RbGa11O17 (rubidium gallium oxide) [No. 194] | DFT-r2SCAN | magnetic moment: 0.00 μB/atom
Na3Ni2OsO6 (sodium nickel osmium oxide) [No. 12] | DFT-r2SCAN (remark: the magnetic order is undecided) | magnetic moment: 0.00 μB/atom
CaAlGeH [No. 156] | r2SCAN+rVV10 | magnetic moment: 0.00 μB/atom
LiMnCoGe [F-43m] | DFT-r2SCAN | magnetic moment: 0.75 μB/atom
MnInCl3 (manganese indium chloride) [No. 221] | r2SCAN+U+rVV10 | magnetic moment: 0.00 μB/atom
KYS2 (potassium yttrium sulfide) [No. 166] | r2SCANh | magnetic moment: 0.00 μB/atom
Sm7Hg6Si2 [I4/mmm] | DFT-r2SCAN (remark: 4f moments left out; the magnetic order is undecided) | magnetic moment: 0.08 μB/atom
CsPbBr3 [Cmcm] | HSEsol | magnetic moment: 0.00 μB/atom
LiBH4S4 [No. 7] | DFT-r2SCAN | magnetic moment: 0.00 μB/atom
MnNbF6 (manganese niobium fluoride) [No. 225] | r2SCAN+U+rVV10 | magnetic moment: 0.00 μB/atom
Li3Ni3MnO8 (lithium nickel manganese oxide) [No. 12] | DFT-r2SCAN (remark: the magnetic order is undecided) | magnetic moment: 0.13 μB/atom
Tl3PbBr5 (thallium lead bromide) [No. 76] | r2SCAN+rVV10 | magnetic moment: 0.00 μB/atom
AgAl3S5 [P1] | r2SCANh | magnetic moment: 0.00 μB/atom
LaMn12B6 [C2/m] | DFT-r2SCAN | magnetic moment: 0.00 μB/atom
GdBeGa [P63/mmc] | DFT-r2SCAN | magnetic moment: 2.46 μB/atom
Pt2SBr2 [No. 47] | r2SCAN+rVV10 | magnetic moment: 0.00 μB/atom
Cs2NaCu3F12 [C2] | DFT-r2SCAN | magnetic moment: 0.00 μB/atom
KV2O5 (potassium vanadium oxide) [No. 67] | r2SCAN+U | magnetic moment: 0.00 μB/atom
NaMnO4 (sodium manganese oxide) [No. 88] | DFT-r2SCAN | magnetic moment: 0.00 μB/atom
V2IrC (vanadium iridium carbide) [No. 194] | DFT-r2SCAN | magnetic moment: 0.00 μB/atom
BeIF [No. 20] | HSE06+D3 | magnetic moment: 0.00 μB/atom
NaNb2Se4 (sodium niobium selenide) [No. 156] | r2SCAN+rVV10 | magnetic moment: 0.00 μB/atom
MnCoRhIr [P4/mmm] | DFT-r2SCAN | magnetic moment: 0.10 μB/atom
Eu2VO3Br [P4/nmm] | DFT-PBE | magnetic moment: 0.00 μB/atom